DFT results

compound; symmetry; system; theory; result
HfSnSe2Te2; C2/m, No. 12; -1% biaxial strain in the (100) plane; rVV10; atomic volume 29.7 A^3/atom
half-Heusler NbIrSn; -; -; GGA-PBEsol; m_e* 0.22 m_0
SrNi2As2; I4/mmm, No. 139; -; OFR2; atomic volume 17.6 A^3/atom
CoNi5; P-62m; -; SevenNet-0 (machine-learned potential); frequency of the lowest Γ-point optical mode (negative values denote imaginary frequencies) 139.2 cm-1